When interstitial C at the Σ3 (111)[1-10] symmetric tilt grain boundary in CsCl-type RuAl (1.62 solute atoms/nm²) is calculated with LAK + Landauer transport (remark: the same calculation in r2SCAN missed its lab check on pure metals' clean boundaries; the solute hardly binds there; the solute's site lies off the boundary plane; may not be converged), the specific resistance added to the clean boundary's is 0.060 fΩ m², the specific resistance is 1.59 fΩ m², the mean electron reflection probability is 68.8 % and the Landauer conductance per area is 0.4322 ×10¹⁵ S/m². We ran LAK + Landauer transport on Al at the symmetric Σ11 (332)[1-10] tilt GB in face-centered cubic Cu (taking the place of copper atoms, 0.83 solute atoms per square nanometre) (remark: the same calculation in r2SCAN missed its lab check on pure metals' clean boundaries; may not be converged) and found that its specific resistance added to the clean boundary's is 0.002 fΩ m², its specific resistance is 0.189 fΩ m², its mean electron reflection probability is 17.5 % and its Landauer conductance per area is 0.9246 ×10¹⁵ S/m². When Al at the Σ5 (001) twist grain boundary in fcc Ir (substituting for Ir, 1.35 solute atoms per nm²) is calculated with PBEsol+SOC + Landauer transport (remark: the same calculation in r2SCAN missed its lab check on pure metals' clean boundaries; may not be converged), the specific resistance added to the clean boundary's is 0.045 fΩ m², the specific resistance is 0.657 fΩ m², the mean electron reflection probability is 55.8 % and the Landauer conductance per area is 0.8495 ×10¹⁵ S/m². When Cl at the Σ5 (210)[001] symmetric tilt grain boundary in fcc Rh (taking the place of rhodium atoms, 3.1 solute atoms per square nanometre) is calculated with r²SCAN + Landauer transport (remark: this method missed its lab check on pure metals' clean boundaries; may not be converged), the specific resistance added to the clean boundary's is 0.188 fΩ m², the specific resistance is 0.497 fΩ m², the mean electron reflection probability is 53.9 % and the Landauer conductance per area is 1.085 ×10¹⁵ S/m². When Mo impurity at the hcp Ru (10-13)[1-210] symmetric tilt GB (taking the place of ruthenium atoms, 2.25 solute atoms per square nanometre) is calculated with r²SCAN + Landauer transport (remark: this method missed its lab check on pure metals' clean boundaries; may not be converged), the specific resistance added to the clean boundary's is 0.049 fΩ m², the specific resistance is 0.368 fΩ m², the mean electron reflection probability is 39.3 % and the Landauer conductance per area is 1.067 ×10¹⁵ S/m². When C at the Σ7 (321)[-111] symmetric tilt grain boundary in bcc Mo (interstitial, 2.69 solute atoms per nm²) is calculated with PBEsol + Landauer transport (remark: the same calculation in r2SCAN missed its lab check on pure metals' clean boundaries; the solute changed the boundary's structure; may not be converged), the specific resistance added to the clean boundary's is 0.040 fΩ m², the specific resistance is 0.779 fΩ m², the mean electron reflection probability is 49.0 % and the Landauer conductance per area is 0.6286 ×10¹⁵ S/m². When substitutional P (Si site) at the (110) twin boundary of NiSi in the MnP structure (2.94 solute atoms/nm²) is calculated with r²SCAN + Landauer transport (remark: this method missed its lab check on pure metals' clean boundaries; may not be converged), the specific resistance added to the clean boundary's is 0.060 fΩ m², the specific resistance is 1.23 fΩ m², the mean electron reflection probability is 42.7 % and the Landauer conductance per area is 0.3465 ×10¹⁵ S/m². When the bcc W Σ7(321)[-111] symmetric tilt GB with B solute (solute in interstitial positions, 2.66 per nm² of boundary area) is calculated with LAK + Landauer transport (remark: the same calculation in r2SCAN missed its lab check on pure metals' clean boundaries; the solute changed the boundary's structure; may not be converged), the specific resistance added to the clean boundary's is 0.23 fΩ m², the specific resistance is 1.60 fΩ m², the mean electron reflection probability is 53.7 % and the Landauer conductance per area is 0.3354 ×10¹⁵ S/m².